First-principles data

NV⁻ centre with a double Ge cap and back-site C in 3C-SiC strained by (−2, −2, +0.5)%
functional: ΔSCF r²SCAN with transition dipole from the orbitals
radiative lifetime: 37.6 ns